Simulation summary

Crystal  Space group  Functional  Remark  E$_{mix}$ (ref. Cs$_3$HSe$_2$O$_8$ and K$_3$HSe$_2$O$_8$, both C2/m) [meV/atom]
monoclinic Cs$_2$KHSe$_2$O$_8$  C2/m  HSE06  doubtful: the cell and its end members may not have kept one structure  1.952
CsK2HSe2O8  Cm  PBEsol  doubtful: the cell and its end members may not have kept one structure  8.250